Simulation summary

[transition-state theory on r2SCAN+rVV10] TiN(111), with a full layer of O in the places of the next N, and H on one O in three, reaction O-H* + Mo(C6H6)2 → O-Mo(C6H6)(C6H6·H)*, 0.93 nm² cell, gas at 10 Pa (remark: this method missed its lab check on sticking probabilities; a lower path may exist; the path was followed in a higher electronic state; with estimated vibrations): log10 of the pre-exponential factor for the reaction from the adsorbed state in s⁻¹ at 250 °C = 13.5, log10 of the surface reaction rate constant relative to the adsorbed state, k in s⁻¹, T = 250 °C = -4.6